First-principles data

PBEsol+D3(BJ) run on ordered Ba0.5Sr0.5Te (space group R-3m) (remark: doubtful: it includes the strain energy of another functional's geometry) finished: total energy with respect to the P4/mmm structure = -19.07 meV per atom
DFT-HSE06 run on ordered Cd0.25Zn0.75Se0.5Te0.5 (space group R3m), uniaxial strain ∥ [11-20]: +2.25% finished: calculated energy band gap = 0.84 eV
DFT-HSE06 run on Al2InB2N5 (space group Imm2) finished: longest N bond length in the first coordination shell = 2.097 Å
DFT-PBEsol run on AlPt7 (space group Fm-3m) finished: volume = 14.8 A^3/atom